{"compound": "ordered Hf0.5Zr0.5O2", "space_group": "Pc", "system": "defect pair of magnesium incorporated on the hafnium sublattice and strontium incorporated on the hafnium sublattice, polar orthorhombic phase, Hf and Zr in alternate (001) planes, charge -1, spin 1/2, about C1 symmetry, nucleus: Hf with 7 O at 2.05 to 2.27 Å, 4.56 Å from the atom with the most spin", "method": "HSE", "remark": "this charge is never the stable one; the isotropic part lacks core polarization", "principal component of A(¹⁷⁷Hf) with the smallest absolute value [MHz]": 0.43, "¹⁷⁷Hf A-tensor eigenvalue of intermediate magnitude [MHz]": 0.45, "largest-magnitude principal value of the ¹⁷⁷Hf hyperfine tensor [MHz]": 1.04}
{"compound": "monoclinic hafnium oxide", "space_group": "P2_1/c", "system": "lead incorporated on the hafnium sublattice, charge +1, spin 1/2, about C1 symmetry, nucleus: Hf with 7 O at 2.04 to 2.21 Å, 2.14 Å from the atom with the most spin", "method": "HSE", "remark": "the isotropic part lacks core polarization", "principal component of A(¹⁷⁷Hf) with the smallest absolute value [MHz]": -17.3, "¹⁷⁷Hf A-tensor eigenvalue of intermediate magnitude [MHz]": -18.5, "largest-magnitude principal value of the ¹⁷⁷Hf hyperfine tensor [MHz]": -20.2}